{"compound": "triclinic BiSb₅O₈S", "space_group": "P1", "method": "DFT-PBEsol", "remark": "doubtful: the cell and its end members may not have kept one structure", "mixing enthalpy with respect to R3̄ Bi₆O₈S and R3̄ Sb₆O₈S [meV per atom]": -3.886}
{"compound": "triclinic Bi₂Sb₄O₈S", "space_group": "P1̄", "method": "DFT (LDA)", "remark": "doubtful: the cell and its end members may not have kept one structure", "mixing enthalpy with respect to R3̄ Bi₆O₈S and R3̄ Sb₆O₈S [meV per atom]": 1.374}
{"compound": "triclinic Bi₅SbO₈S", "space_group": "P1", "method": "DFT-HSE06", "remark": "doubtful: it includes the strain energy of another functional's geometry", "mixing enthalpy with respect to R3̄ Bi₆O₈S and R3̄ Sb₆O₈S [meV per atom]": -8.490}